{"formula": "CdHgNi4O8", "sg": "I-4m2", "xc": "PET-OMat-S (machine-learned potential)", "Voigt–Reuss–Hill shear modulus [GPa]": 39.19, "aggregate Young's modulus Y (VRH) [GPa]": 106.1, "C11 [GPa]": 184.2, "C12 [GPa]": 52.77, "C13 [GPa]": 119.6, "C33 [GPa]": 166.0}
{"formula": "W3MoTe8", "sg": "P-6m2, #187", "xc": "rev-vdW-DF2", "E_form [eV atom⁻¹]": -0.10}
{"formula": "SiGe", "sg": "Pmma, #51", "case": "ε_[001] = -1.6%, uniaxial", "xc": "PET-MAD-S 1.6 (machine-learned potential)", "volume [Å³/atom]": 21.3}
{"formula": "AuCu2In3", "sg": "P-3m1, #164", "xc": "LDA (VWN)", "N(E) within ~0.4 eV of EF [states/eV per atom]": 0.417}
{"formula": "HgZnSSe", "sg": "R3m, #160", "case": "(0001) biaxial strain, ε = +2%", "xc": "DFT-LDA", "volume [Å³/atom]": 23.7}
{"formula": "La2PdNiGa4", "sg": "Amm2, #38", "xc": "GGA-PBEsol", "unit-cell edge length a [Å]": 4.222, "lattice parameter b [Å]": 4.232, "c [Å]": 17.86, "theoretical density [g cm⁻³]": 7.513, "avg. NN distance rNN [Å]": 2.631, "d_min(La–first shell) [Å]": 3.206}
{"formula": "LiDyS2", "sg": "R-3m, #166", "xc": "DFT-LDA", "net spin moment [μB/atom]": 1.25}
{"formula": "Al3PAs2", "sg": "Cmc21", "xc": "GGA-PBEsol", "wavenumber of the lowest-lying optical phonon at the Brillouin zone centre (negative if imaginary) [cm⁻¹]": 74.16, "relative permittivity εr (electronic contribution, averaged over directions)": 9.157, "static refractive index n(0) averaged over directions": 3.026}
{"formula": "Ag2ZnHgAs2S6", "sg": "P1, #1", "xc": "r2SCAN+D3(BJ)", "remark": "doubtful: it includes the strain energy of another functional's geometry", "E_form [eV atom⁻¹]": -0.34}
{"formula": "K4Fe2O5", "sg": "P21/c", "xc": "PBE+U", "unit-cell edge length a [Å]": 6.534, "lattice parameter b [Å]": 6.013, "c [Å]": 10.09, "β angle of the conventional unit cell [deg]": 103.1}
{"formula": "In2Ga3NAs4", "sg": "R3m, #160", "xc": "PET-OMAD-S (machine-learned potential)", "wavenumber of the lowest-lying optical phonon at the Brillouin zone centre (negative if imaginary) [cm⁻¹]": 29.18}
{"formula": "Mg5Co9P7", "sg": "P-6, #174", "case": "ε_[0001] = -1%, uniaxial", "xc": "GGA-PBEsol", "mean ε_trans [%]": 0.323}
{"formula": "KNaGeAs2", "sg": "Ima2", "xc": "PET-OMAD-S+D3(BJ) (machine-learned potential)", "wavenumber of the lowest-lying optical phonon at the Brillouin zone centre (negative if imaginary) [cm⁻¹]": 61.78}
{"formula": "Dy7Fe4Sn13", "sg": "P4/m, #83", "xc": "GGA-PBE", "unit-cell edge length a [Å]": 11.23, "c [Å]": 4.489}
{"formula": "ZrS2", "case": "sheet, -1% biaxial strain in its plane", "xc": "GGA-PBEsol", "remark": "without LO-TO splitting", "highest-frequency Γ mode without LO–TO splitting [cm⁻¹]": 350}
{"formula": "Ta6CN2", "sg": "C2/m", "case": "-1.2% biaxial strain in the (001) plane", "xc": "r²SCAN", "N(E) within ~0.2 eV of EF [states/eV per atom]": 0.395, "strain energy per atom [meV atom⁻¹]": 4.932, "mean in-plane stress σ∥ (positive = tensile) [GPa]": -4.865}